Calculated properties

When rhombohedral LuIr3Te6 (space group R-3) is calculated with r²SCAN+D4, the density is 9.76 g cm⁻³ and the decomposition energy (negative if stable) is 62 meV/atom.
We ran r²SCAN+U on tetragonal CsBa2Cr2F11 (space group I4/mmm) and found that its calculated direct gap E_g^dir is 4.15 eV.
We ran r²SCAN+rVV10 on rorisite (CaClF) (space group P4/nmm) and found that its E_f is -3.60 eV/atom.
When tetragonal Ba3As2O (space group P4mm) is calculated with r²SCAN+rVV10, the cell volume per atom is 30.0 Å^3/atom.
When orthorhombic Cs8Cu7Br16 (space group Immm) is calculated with r²SCAN, the largest atom-resolved magnetic moment is 0.41 Bohr magnetons, the net magnetization is 0.00 T and the energy of the lowest non-ferromagnetic order relative to the ferromagnetic state is -6 meV per magnetic atom.
We ran HSE on RbSrBi (space group F-43m) and found that its calculated bandgap is 1.05 eV.
When tetragonal SrIrSi3 (space group I4mm) is calculated with GGA-PBE, the calculated bandgap is 0.00 eV.
When orthorhombic K3Ni2Br4Cl3 (space group Immm) is calculated with r²SCAN linear response, mean field, the mean-field Néel temperature T_N from linear-response theory is 582 K.
We ran GGA-PBE on tetragonal SrLaAsTe (space group P4/mmm) and found that its E_f is -1.54 eV/atom.
When trigonal V5O4F2 (space group P-3m1) is calculated with r²SCAN+U+rVV10 (remark: the magnetic order is undecided), the magnetic moment per atom is 0.00 μB per atom.
When Sr(ClO4)2 (space group C2/m) is calculated with PBEsol, harmonic, the softest optical mode frequency at q = 0 in GGA-PBEsol (negative if unstable) is 33 1/cm, the highest Γ-point phonon frequency without LO-TO splitting (PBEsol) is 1141 1/cm, the PBEsol frequency of the softest cell-doubling mode (negative values denote imaginary modes) is -12 1/cm, the most negative imaginary-mode wavenumber calculated with the PBEsol functional (0 if none) is -12 1/cm and the maximum phonon frequency (PBEsol) is 1235 1/cm.
We ran r²SCAN on rhombohedral Nd3Pt3Bi4 (space group R3m) (remark: 4f moments left out; the magnetic order is undecided) and found that its largest atom-resolved magnetic moment is 0.11 Bohr magnetons, its net magnetization is 0.03 T and its magnitude of the spin polarisation of the Fermi-level density of states is 20 %.
We ran GGA-PBE on tetragonal LaRuB (space group P4/nmm) (spin-paired calculation) and found that its E_f is -0.35 eV/atom.
When rhombohedral Ba2CdWO6 (space group R-3) is calculated with HSE, the calculated bandgap is 4.70 eV.
When monoclinic Sn2OF5 (space group C2/m) is calculated with GGA-PBE, the density is 4.78 g cm⁻³, the decomposition energy (negative if stable) is -18 meV/atom and the cohesive energy of the solid is 4.17 eV/atom.
When ScCuSn (space group P63mc) is calculated with HSE, the calculated bandgap is 0.00 eV.